First-principles data

When Zn₂Cu₁₅La₂ (R3̄m) is calculated with r2SCAN, the theoretical density is 8.35 g/cc, the formation energy with respect to competing phases is 32 meV atom⁻¹, the E_coh per atom is 3.75 eV per atom and the D(EF) is 0.53 per eV per atom. When ordered Ga₀.₅Al₁.₅O₃ (P1̄) is calculated with r2SCAN, the bulk modulus K is 199 GPa. When the Zn₂PtSc(100) surface (Pmmn) is calculated with r2SCAN, the surface energy γ is 1.4 J m-2. When VSCl (Pmmn) is calculated with HSE06+D3, the largest atomic magnetic moment is 1.75 μ_B and the volume magnetization μ0M is 0.40 T. When CrTiB₄ (P6/mmm) is calculated with r2SCAN, the theoretical band gap is 0.0 eV. When BeCu₂GeTe₄ (I4̄) (face: (1 0 2)) is calculated with a search for surface states (r²SCAN) (remark: a narrow gap among heavy atoms, without spin-orbit coupling), the theoretical total extent of surface states into the band gap is 0.27 eV. We ran r²SCAN+rVV10 on the YLa₂O₃(101̄1) surface (P3̄m1) and found that its work function Φ is 2.7 eV. We ran r2SCAN on the Zr₂Hf(112̄0) surface (P6/mmm) and found that its work function Φ is 4.2 eV. We ran r²SCAN+rVV10 on CdCu₂GeTe₃S (Cm) and found that its theoretical density is 5.85 g/cc, its formation energy with respect to competing phases is 34 meV atom⁻¹ and its E_coh per atom is 3.29 eV per atom. When Ga₆Fe₆Mn (Immm) is calculated with r2SCAN, the shear modulus of elasticity is 69 GPa and the modulus of elasticity in tension is 176 GPa. When the Cu₁₀MgY(120) surface (Pmmm) is calculated with r2SCAN, the surface energy γ is 1.5 J m-2. We ran r2SCAN on BaIrO2 (Cmcm) (remark: the magnetic order is undecided) and found that its largest atomic magnetic moment is 0.18 μ_B, its volume magnetization μ0M is 0.00 T, its spin polarization ratio at the Fermi energy (absolute value) is 0.00 % and its energy of the lowest non-ferromagnetic order relative to the ferromagnetic state is -1 meV per magnetic atom.